First-principles data

DFT (PBEsol) predicts that the 8-formula-unit CaTiO3 perovskite supercell with 4 Bi substituted for Ca and 4 Sc for Ti (one quasi-random cell, stress-free, space group Cc, pseudocubic axes a ≤ b ≤ c) (remark: not checked against measurements; the perovskite cell's tilts and polarity may come from its cation order; the cell is polar, so this may be a frozen ferroelectric's response; includes local shifts around the defects) has an ionic polarization from formal charges of 53.7 μC/cm².
r2SCAN+rVV10 predicts that SrZrO3 in the perovskite structure with 1 H_i and 1 Zr-site Ga per 8 f.u. (lowest arrangement found, stress-free, space group P1, pseudocubic axes a ≤ b ≤ c) (remark: not checked against measurements; the cell is polar, so this may be a frozen ferroelectric's response; includes local shifts around the defects) has an ionic polarization from formal charges of 1.1 μC/cm².